Computed values

| Compound | System | Method | Remark | ¹¹⁵In NQCC (C_Q) [MHz] | Asymmetry parameter η of the electric field gradient tensor |
|---|---|---|---|---|---|
| a-InGaO (In:Ga = 3:1) | In atom (bonded to 5 O at 2.07 to 2.29 Å), undefected host, quenched structure no. 4 | r2SCAN meta-GGA | such values missed their lab check, which had only other elements; a learned potential made the glass | 137 | 0.74 |